First-principles data

[SevenNet-l3i5+D3(BJ) (machine-learned potential)] BiScSb2S6 (R3m) (remark: without LO-TO splitting): ω_max(Γ) = 320 cm^-1
[PET-MAD-S 1.6 (machine-learned potential)] Ra2AsI (R-3m), -2% [11-20] uniaxial strain: cell volume per atom = 46.9 A^3/atom
[DFT (r2SCAN)] Ta4ZnPd5 (Cmmm) (remark: without LO-TO splitting): ω_max(Γ) = 212 cm^-1
[BLYP] sodium lutetium bismuth oxide NaLuBi2O6 (R3): theoretical energy gap = 0.62 eV